DFT results

With PBE+D3(BJ), we obtain for a nanosheet of PtSe₂ (platinum(IV) selenide) (bilayer, parallel stacking, Se above subsurface Se) an electron affinity (EA) of 4.58 eV. With MACE-MPA-0 (machine-learned potential), we obtain for PbSnSSe (Pmm2) a Debye temperature ΘD from the average sound velocity of 157.9 K.